Formula	System	Method	Remark	Isotropic part of the ¹¹⁵In hyperfine tensor [MHz]	Principal ¹¹⁵In hyperfine coupling constant of least magnitude [MHz]	Intermediate-magnitude principal value of the ¹¹⁵In hyperfine tensor [MHz]	¹¹⁵In HFCC (largest-magnitude principal component) [MHz]
melt-quenched amorphous InGaZnO$_{4}$ (quench rate 270 K/ps)	In atom (neighbours O at 2.06, 2.15, 2.15, 2.15 and 2.23 Å; nearest metal Zn at 3.01 Å; 2.72 Å from the defect) at interstitial H (charge 0; as H on metal; nearest metals Zn at 1.8 Å, In at 2.1 Å, In at 2.7 Å, Ga at 3.2 Å and In at 3.5 Å)	LAK on r2SCAN geometries	a learned potential made the glass; the structure isn't a minimum in HSE06; the isotropic part lacks core polarization; this form is never the stable one in HSE06	-70.4	-68.4	-70.3	-72.5